## near-interfacial O_i defect in an a-HfO2/a-InGaZn4O7 stack, in a-InGaZn4O7, 5.1 Å from interface 2, bonded to 2 Ga + 2 Zn for q = 0 and 2 Ga + 2 Zn for q = -2
HSE results
remark: one site in one model; a metastable level; the glass itself may hold the carrier; the defect moves or rebonds away from this site; this method missed its lab check
ε(0/-1) − E_VBM, a-InGaZn4O7: 2.04 eV
separation between the amorphous InGaZn4O7 conduction-band edge and the 0/-1 trap level, EC − Et: 0.43 eV
ε(0/-1) − E_VBM, a-HfO2: 2.08 eV
separation between the amorphous HfO2 conduction-band edge and the 0/-1 trap level, EC − Et: 3.48 eV